NiPd2PtSi2 (space group P-4m2, #115), under biaxial strain of +1.5% in the (100) plane, other dimensions fixed by DFT-PBE → density of states within about 0.2 eV of the Fermi level 0.542 states/eV per atom
Sb2Ge3O9, atomically thin sheet, ε_yy = +1.5%, other strain components zero, y in-plane and ⊥ shortest lattice vector by DFT-r2SCAN → mean distance to the nearest neighbour 1.775 Å, height between the outermost atoms 4.795 Å, shortest distance from O to its first shell of neighbours 1.744 Å, longest distance from O to its first shell of neighbours 1.947 Å
Ba2SnTiO6 (space group P4/mmm), -1% biaxial strain in the (001) plane by rigid-ion Morse (force field) → volume 13.3 Å³ per atom
tetragonal BaO2 by MACE-MPA-0 (machine-learned potential) → elastic constant C44 32.04 GPa, Poisson's ratio (Hill average) 0.298, longitudinal speed of sound in a polycrystal 5.026 km/s, transverse speed of sound in a polycrystal 2.697 km/s, elastic Debye temperature 345.9 K
Ti5CN4 (space group R-3m, #166), (11-20) plane strained biaxially by -3% by GFN1-xTB (tight binding) → energy relative to the unstrained cell 22.15 meV/atom, mean in-plane stress, positive in tension -13.04 GPa
ordered ScIn0.5Ga0.5S3 (space group R3, #146) by HSEsol → computed band gap 1.88 eV
Ag2AlBZrO6 (space group R3m, #160) by DFT-PBE → volume 13.4 Å³ per atom
NaCl-type WN by rSCAN → formation energy 0.25 eV per atom [measured: WN (phase not stated): formation enthalpy = -24 kJ/mol]
InAg (space group Pm-3m, #221) by SCAN (remark: doubtful: it includes the strain energy of another functional's geometry) → formation energy 0.08 eV per atom
NiPtMo (space group Imm2, #44) by DFT-r2SCAN → density of states within about 0.2 eV of the Fermi level 0.632 states/eV per atom, mean Fermi velocity 4.481 10⁵ m/s
SnAuAg2 (space group P3m1, #156), (0001) plane strained biaxially by +0.5% by vdW-DF-cx → computed band gap 0.00 eV
Lu2BiLaO6 (space group Pm, #6) by RPBE → computed smallest direct gap 3.270 eV
In2Sc2YN5 (space group Immm, #71) by DFT-PBEsol → volume 12.4 Å³ per atom
CrVW2N4 (space group Pmm2, #25), uniaxial strain ∥ [100]: +2% by DFT-PBE → lattice constant a 2.861 Å, lattice constant b 11.05 Å, lattice constant c 4.808 Å, density 11.51 g/cm³, mean distance to the nearest neighbour 2.113 Å, shortest distance from N to its first shell of neighbours 2.075 Å
Fe4Co2PtNi (space group C2/m), -1% biaxial strain in the (001) plane by EAM (force field) → volume 11.4 Å³ per atom
WVO5 (space group I4mm, #107) by DFT-PBEsol → formation energy -2.15 eV per atom
CdPbSSe (space group P63mc, #186) by rev-vdW-DF2 → formation energy -0.51 eV per atom
Zn3Hg2CdTe6 (space group Cm, #8) by Stillinger-Weber (force field) → volume 31.0 Å³ per atom
ordered Sn0.5Si0.5O2 (space group Cmmm, #65), (001) plane strained biaxially by -1.5% by DFT-PBE → lowest optical phonon at the zone centre (negative if imaginary) 133.5 cm⁻¹, mean electronic relative permittivity 4.087
InAgAsI (space group R3m, #160), (11-20) plane strained biaxially by -3% by DFT (LDA) (remark: doubtful: the gap is so narrow that the bands may be crossed or inverted) → computed smallest direct gap 0.053 eV
elpasolite CrNaK2F6 by rSCAN → net magnetic moment 0.30 μB per atom
TaCrO4 (space group I41md, #109) by PBE+U → net magnetic moment 0.50 μB per atom
Zr2PbSrO6 (space group Pmm2, #25) by DFT-PBE → computed smallest direct gap 3.362 eV
In3TlSb2Bi2 (space group Cm, #8) by DFT-PBEsol → mean distance from the Tl site to its 4 nearest neighbours 2.899 Å